Calculated properties

DD-PBE0 predicts that amorphous indium titanium oxide (In:Ti = 5:1 in atomic ratio) with interstitial hydrogen (remark: a learned potential made the glass; not checked against measurements; single trapped electrons weren't searched, and may be lower in hybrids) has a standard deviation over sites of the transition level (+1/-1, counting only the hydride at -1) of 0.16 eV. PBE0-D3(BJ)//ωB97X-D3(BJ) gives gaseous Cr(C6H6)⁻ (sextet, in loosely held pieces, anion of: (benzene)chromium) an electronic energy of the octet relative to the sextet of 0.65 eV. harmonic transition-state theory on RPBE//rev-vdW-DF2 gives the reaction chd* → cyclo[CH2CHCHCHCHCH]* + H* on Ru(0001) precovered with 11.8 H per nm² (1.02 nm² cell, chd: 1,3-cyclohexadiene) (remark: may be too fast, as any rise to the separated fragments isn't counted) a log10 of the forward rate constant in s⁻¹ (200 °C) of 9.9, a log10 of the forward rate constant in s⁻¹ (300 °C) of 10.4 and a log10 of the forward rate constant in s⁻¹ (400 °C) of 10.8. HSE06-D3(BJ)//r²SCAN+rVV10 gives the reaction O-InMe(dmp)* + O3 → O-In(dmp)(OOOMe)* (oxidant's insertion; following O-H* + InMe2(dmp) → O-InMe(dmp)* + CH4; the grafted In is bonded to one O of the surface; dmp = 3-dimethylaminopropyl) on hydroxylated (101) surface of α-cristobalite SiO2, 4.9 OH nm⁻², all single silanols (cell cross-section 1.63 nm² parallel to the surface) (remark: not checked against measurements) a reaction energy (from the separated reactants to the product) of -2.98 eV. DFT-r2SCAN predicts that Sn on the Zn site (Sn_Zn) in wurtzite zinc oxide (#186) (total magnetic moment 0 μB for q = +2 and 1 μB for q = +1) (remark: one charge would lose its carrier to a band; depends on the cell's size; from an extrapolated curve; such barriers missed their lab check, and real ones can be far lower) has a Marcus capture barrier (electron capture at charge +2) of 0.08 eV and a Marcus capture barrier (hole capture at charge +1) of 0.77 eV. r²SCAN on HSE06 geometries predicts that Cr on the Al site (Cr_Al) in alpha-alumina (#167) (charge -2, spin 5/2, about C3 symmetry, nucleus: Al with 6 O at 1.80 to 2.10 Å, 2.87 Å from the atom with the most spin, mean of 3 alike) (remark: the sign means little, as η is near 1) has a quadrupole coupling eQVzz/h of ²⁷Al of -3.21 MHz. DD-PBE0 predicts that the V_O-2H complex in a-InGaZnO with In:Ga:Zn = 1:3:6 (remark: a learned potential made the glass; not checked against measurements; a larger cell would probably lower r2SCAN's barrier at some sites) has a standard deviation over sites of the lowest single-hop barrier (charge 0, from two H on metals to H2) of 0.37 eV. LC-ωPBE-D3(BJ)/SMD//B3LYP-D4 predicts that the aqueous-phase Si–O bond-breaking reaction between H3PO4 and Si(OH)3-OH (1 further explicit water, [etchant] = 1 M, associative path, not the lowest found) (remark: this method missed its lab check) has a Gibbs energy barrier at 25 °C (largest rise from the reactants or any minimum reached first) of 56.6 kJ/mol. HSE06 on r²SCAN geometries gives an O atom (bonded to 4 In; 2.98 Å from the defect) at an O vacancy holding two H (charge +2; as one H on metal and a hydroxyl; the missing O was bonded to 3 In and 1 Ga; nearest metals In at 2.1 Å, In at 2.2 Å, Ga at 2.4 Å, In at 2.4 Å and Ga at 3.7 Å) in amorphous In-Ga-Zn oxide (In:Ga:Zn = 3:2:1) (remark: such values missed their lab check; a learned potential made the glass) a quadrupole coupling C_Q of ¹⁷O of -1.80 MHz. ωB97M-V/C-PCM//B3LYP-D4 predicts that the Hf(OH)3-OSi(OH)3 + HF2⁻ reaction in water (Hf–O bond breaking, Hf silicate cluster model) (3 additional explicit waters, etchant concentration 1 mol/L, via initial coordination of the entering group to the metal) (remark: this method missed its lab check; includes the metal's uptake of water; the metal may hold too few waters; forms with a further bridge, which can be much lower, were left out) has a Gibbs energy of the second transition state relative to the separated reactants (Hf-F forms, 25 °C) of -90.6 kJ/mol. rev-vdW-DF2 predicts that (CH3)3CNH2* → CH3C(CH2)(CH3)NH2* + H* on EtCp-precovered Mo(110) (2.3 EtCp/nm²) (1.75 nm² of surface per periodic cell) (remark: this method missed its lab check on clean surfaces' barriers; any barrier to entering the layer is left out) has an energy of the transition state relative to the gas-phase reactant of 0.03 eV. r²SCAN+rVV10 gives the band of the bend of OH bonded to Ga (the higher in wavenumber of 2 such; one mode per cell) at the reacting site after the step O-GaMe2* + H2O → O-GaMe(OH)* + CH4 (earlier: GaMe3 binds at O-H and loses Me as CH4) on OH-terminated amorphous InGaZnO4 (6.9 OH nm⁻²) (cell covering 1.2 square nanometres) (remark: such values missed their lab check in r2SCAN+rVV10; one small patch, and a learned potential made the glass; the product may have lower forms) a harmonic wavenumber of 934 cm-1. r²SCAN+rVV10 + harmonic transition-state theory on rescaled rev-vdW-DF2 geometries and vibrations gives B out-diffusion at the Si/Ti-terminated Ti5Si3(0001) surface (B coverage 2.1 nm⁻², lowest-energy subsurface site (depth ≤ 2.15 Å) → lowest-energy adsorption site) (remark: not checked against measurements; the slab may have a lower magnetic state) a log10 of the rate constant in s⁻¹ (200 °C) of -13.6, a log10 of the rate constant in s⁻¹ (300 °C) of -9.0 and a log10 of the rate constant in s⁻¹ (400 °C) of -5.7. LAK on r²SCAN geometries predicts that a Ga atom (bonded to 4 O; 3.38 Å from the defect) at an O vacancy holding two H (charge 0; as two H on metals; the missing O was bonded to 1 In, 1 Ga and 1 Zn; nearest metals Zn at 2.1 Å, Ga at 2.2 Å, In at 2.6 Å, Ga at 2.8 Å and Zn at 3.1 Å) in In-Ga-Zn oxide (amorphous, 1:4:1 metal atomic ratio) (remark: such values missed their lab check; a learned potential made the glass) has a quadrupole coupling C_Q of ⁷¹Ga of -15.7 MHz. rev-vdW-DF2 gives Al(N(CH3)2)2 adsorbed on Al/Cu-terminated η2-CuAl(001) (axes b < c < a) a shortest bond from adsorbate Al to surface Al of 2.51 Å, a shortest bond from adsorbate Al to surface Cu of 2.61 Å, a shortest bond from adsorbate N to surface Al of 2.06 Å, a Al-N bond length within the adsorbate of 1.95 Å and a C-N bond length within the adsorbate of 1.48 Å. DD-r²SCAN gives Sc on the Si site (Sc_Si) in sinoite (disilicon dinitride oxide) (minimum-energy configuration at every charge state) (remark: not checked against measurements) a relaxation volume (charge +1, Fermi level at the valence band top) of 9.4 Å³ and a relaxation volume (charge +1, Fermi level at the conduction band bottom) of 19.5 Å³. TASK predicts that interstitial H near the interface of SiO2 on Si0.5Ge0.5(001) strained to Si (within amorphous SiO2, 1.1 Å off interface 2, attached to 1 O in charge state q = +1, to 1 Si in charge state q = -1) (remark: one site in one model; one charge is only metastable; its rebonding leaves an atom further out short of a bond; the same calculation in HSE06 missed its lab check) has a transition level above valence band of Si0.5Ge0.5 (+1/0) of -0.46 eV. LAK on r²SCAN geometries predicts that an O atom (bonded to 2 Ga and 2 Zn; to 2 Ga and 1 Zn without the defect; 3.23 Å from the defect) at an O vacancy holding two H (charge 0; as two H on metals; the missing O was bonded to 1 Ga and 3 Zn; nearest metals Zn at 1.7 Å, Zn at 2.0 Å, Ga at 2.3 Å, Zn at 2.9 Å and Ga at 3.2 Å) in In-Ga-Zn oxide (amorphous, 1:3:2 metal atomic ratio) (remark: such values missed their lab check; a learned potential made the glass) has a quadrupole coupling C_Q of ¹⁷O of 3.55 MHz. PBEsol on HSE06 geometries gives Si on Hf's site next to Zr on Hf's site in HfO2 (Pca21) (charge -1, spin 1/2, about C1 symmetry, nucleus: O with 3 Hf at 2.08 to 2.14 Å, 2.61 Å from the atom with the most spin) (remark: the electron may be partly the host's own) an isotropic ¹⁷O hyperfine coupling a of -45.0 MHz, an axial ¹⁷O hyperfine coupling b (A∥ = a + 2b) of -4.78 MHz, a quadrupole coupling eQVzz/h of ¹⁷O of -1.02 MHz and a net spin on the atom (in its Voronoi cell) of 0.051 electrons. HSE06 ΔSCF on r²SCAN+rVV10 geometries predicts that a surface Y atom (bonded to 5 O, and to 2 O of the adsorbate; 1.1 Å below the adsorbate-free surface's top heavy atom) beside reacted acetylacetone (enol) (split into C5H7O2 (on Y) and H (on O)) on bare bixbyite Y2O3(111) (coverage 0.52 per nm²) (remark: its lab check passed, but had no case like this; its calibration, in a metal, may not carry over; other products may be lower; less sure for a transition metal in a compound) has a core-level Y 3d5/2 binding energy (from the vacuum level of the adsorbate-free surface, calibrated to one measured line) of 161.22 eV. rev-vdW-DF2 on r²SCAN+rVV10 geometries predicts that the reaction Zn-O + HF → Zn-F + H-O of one molecule with one Zn-O bond in amorphous-phase Zn2SiO4 (single typical site, bond length 2.09 Å, first shell of target Zn: 4 O, of leaving O: 1 Si and 3 Zn, angles to the bond at O: 89°, 104°, 121°) (remark: the same calculation in r2SCAN+rVV10 missed its lab check on reaction energies; a learned potential made the glass; other bonds change too; the search is unsure in glasses with a metal; the molecule falls apart with no barrier) has a reaction energy (from the free gas and the empty glass, negative if favourable) of 0.74 eV. DFT-PBEsol gives a single Zn adatom on Al(111) (unreacted with the surface) (remark: the same calculation in r2SCAN+rVV10 missed its lab check) a binding energy against the free atom (positive if bound) of 0.96 eV. harmonic transition-state theory on r²SCAN+rVV10//rev-vdW-DF2 predicts that dissociation of adsorbed Ir(acac)(CO)2 into adsorbed Ir(acac)(CO) and CO on Ir(211) holding 4.4 Al adatoms per nm² (1.82 nm² cell, acac: acetylacetonate) (remark: the same calculation in rev-vdW-DF2 missed its lab check on clean surfaces' barriers; only an estimate, as no saddle converged; may be too fast, as any rise to the separated fragments isn't counted) has a log10 of the reaction probability per collision from the gas (300 °C) of 0.0. DFT-r2SCAN gives anatase TiO2 (I41/amd) with Zr at 1.56% of the Ti positions and a dopant density of 4.6 × 10²⁰ /cm³ (ordered neutral dopants, r2SCAN lattice parameters of the pristine host, site symmetry -42m) (remark: not checked against measurements) a mean nearest-neighbor distance of Zr of 2.056 Å, a shortest nearest-neighbor distance of Zr of 2.026 Å, a longest nearest-neighbor distance of Zr of 2.115 Å, a displacement of Zr from the lattice site of 0.00 Å and a mean nearest-neighbor distance of the replaced atom in the undoped host of 1.951 Å. RPBE on r²SCAN geometries predicts that Rh on Ru's site in RuTi (Pm-3m) (remark: not checked against measurements) has a solution energy (against bulk Rh and bulk Ru) of -0.06 eV. DFT-PBEsol gives Pd hopping between interstitial positions in rutile germanium dioxide (path: the lowest for long-range travel along one line, charge 0) (remark: not checked against measurements) a migration barrier of 0.11 eV. r²SCAN on HSE06 geometries gives a F–Si defect pair (F_O–Si_Hf) in ordered Hf0.5Zr0.5O2 (#7) (polar orthorhombic phase, Hf and Zr in alternate (001) planes, charge 0, spin 1/2, on the O site with 2 Hf and 1 Zr at a mean 2.11 Å, about C1 symmetry, nucleus: Hf with 7 O at 2.03 to 2.26 Å, 3.39 Å from the atom with the most spin) (remark: this charge is never the stable one) a net spin on the atom (in its Voronoi cell) of 0.010 electrons. RPBE//rev-vdW-DF2 gives Nb(CH3)3Cl2 on CH3-covered, Si-terminated NbSi2(10-12) (CH3 coverage 6.5 nm⁻²) (1.53 nm² of surface per periodic cell) (remark: the same calculation in rev-vdW-DF2 missed its lab check on clean surfaces; the surface itself rearranges; may include a further rebuilding of the surface; it binds differently on the clean surface) a change in adsorption energy from the clean surface (positive if weaker) of -0.15 eV. r²SCAN on HSE06 geometries gives Hg on Ga's site in wurtzite GaN (P63mc) (charge 0, spin 1/2, about Cs symmetry, nucleus: Hg with 4 N at 2.17 to 2.32 Å, part of the defect, 2.32 Å from the atom with the most spin) (remark: the isotropic part lacks core polarization) an isotropic ¹⁹⁹Hg hyperfine coupling a of -882 MHz and an axial ¹⁹⁹Hg hyperfine coupling b (A∥ = a + 2b) of 87.5 MHz. DFT-HSE06 gives interstitial Ir in β-Si3N4 (P63/m) (charge 0, spin 1/2, about C1 symmetry, nucleus: N with 3 Si at 1.74 to 1.79 Å and 1 Ir at 2.43 Å, 2.43 Å from the atom with the most spin) a net p spin on the atom (in its PAW sphere) of 0.080 electrons. harmonic transition-state theory on RPBE//rev-vdW-DF2 predicts that the reaction CoH* + H* → Co* + H2* on Co(0001) (remark: the saddle is only one stage's, and another may be higher; DFT didn't follow the whole path) has a log10 of the forward rate constant in s⁻¹ (300 °C, per site at unit coverages) of 6.2, a log10 of the forward rate constant in s⁻¹ (400 °C, per site at unit coverages) of 7.4 and a log10 of the backward rate constant in s⁻¹ (300 °C, per site at unit coverages) of 9.8. DFT-HSE06 predicts that a La–H defect pair (La_Zr–H_i) in monoclinic zirconia (#14) (charge -1, spin 1/2, about C1 symmetry, nucleus: O with 4 Zr at 2.14 to 2.26 Å, 2.19 Å from the atom with the most spin) (remark: this charge is never the stable one) has a principal ¹⁷O hyperfine value (smallest in size) of 5.04 MHz, a principal ¹⁷O hyperfine value (middle in size) of 7.32 MHz, a principal ¹⁷O hyperfine value (largest in size) of -13.5 MHz and a core-polarization part of the isotropic ¹⁷O hyperfine coupling of 3.44 MHz.